## In2Ga2BAs5 (Imm2), Imm2 order with 60% unlike pairs
BEEF-vdW results
remark: doubtful: it includes the strain energy of another functional's geometry
energy difference ΔE with respect to the I-4m2 ordered configuration: -3.497 meV per atom